{"compound": "CaAu2Sn2", "space_group": "P4/nmm", "method": "DFT-r2SCAN", "average Bader volume of Ca [Å^3]": 15.9, "average Bader volume of Au [Å^3]": 28.4, "average Bader volume of Sn [Å^3]": 24.3}
{"compound": "Tl5PSe4Cl2", "space_group": "Amm2", "method": "r2SCAN+rVV10", "average Bader volume of Tl [Å^3]": 32.0, "average Bader volume of P [Å^3]": 14.9, "average Bader volume of Se [Å^3]": 31.4, "average Bader volume of Cl [Å^3]": 30.2}
{"compound": "C16H18AuCl2NO2", "space_group": "P-1", "method": "r2SCAN+rVV10", "average Bader volume of N [Å^3]": 11.6, "average Bader volume of H [Å^3]": 6.5, "average Bader volume of Au [Å^3]": 20.6, "average Bader volume of C [Å^3]": 9.8, "average Bader volume of O [Å^3]": 16.2, "average Bader volume of Cl [Å^3]": 30.4}
{"compound": "Sr3PdSn3Ge2", "space_group": "P-62m", "method": "DFT-r2SCAN", "average Bader volume of Sr [Å^3]": 19.5, "average Bader volume of Pd [Å^3]": 23.9, "average Bader volume of Sn [Å^3]": 29.7, "average Bader volume of Ge [Å^3]": 32.0}
{"compound": "Mg8PtBi2", "space_group": "C2/m", "method": "DFT-r2SCAN", "average Bader volume of Mg [Å^3]": 12.2, "average Bader volume of Pt [Å^3]": 59.9, "average Bader volume of Bi [Å^3]": 55.3}
{"compound": "CrO(PO4)", "space_group": "Pnma", "method": "r2SCAN+U", "average Bader volume of Cr [Å^3]": 6.8, "average Bader volume of P [Å^3]": 2.8, "average Bader volume of O [Å^3]": 14.9}
{"compound": "Sc2Pd4Sn3", "space_group": "P-3m1", "method": "DFT-r2SCAN", "average Bader volume of Sc [Å^3]": 10.9, "average Bader volume of Pd [Å^3]": 20.3, "average Bader volume of Sn [Å^3]": 20.9}
{"compound": "BiNiCrO5", "space_group": "P-1", "method": "r2SCAN+U", "average Bader volume of Bi [Å^3]": 19.6, "average Bader volume of Ni [Å^3]": 8.9, "average Bader volume of Cr [Å^3]": 7.7, "average Bader volume of O [Å^3]": 13.6}
{"compound": "Ta2Fe3Ge", "space_group": "P6_3/mmc", "method": "DFT-r2SCAN", "average Bader volume of Ta [Å^3]": 15.0, "average Bader volume of Fe [Å^3]": 12.2, "average Bader volume of Ge [Å^3]": 15.3}
{"compound": "Sr2CuInO3S", "space_group": "P4/nmm", "method": "DFT-r2SCAN", "average Bader volume of Sr [Å^3]": 17.4, "average Bader volume of Cu [Å^3]": 13.3, "average Bader volume of In [Å^3]": 11.8, "average Bader volume of O [Å^3]": 15.3, "average Bader volume of S [Å^3]": 24.1}
{"compound": "σ-Nb2Al", "method": "DFT-r2SCAN", "average Bader volume of Nb [Å^3]": 17.9, "average Bader volume of Al [Å^3]": 15.5}
{"compound": "Cu6ZnAl5", "space_group": "Immm", "method": "DFT-r2SCAN", "average Bader volume of Cu [Å^3]": 17.1, "average Bader volume of Zn [Å^3]": 12.4, "average Bader volume of Al [Å^3]": 7.8}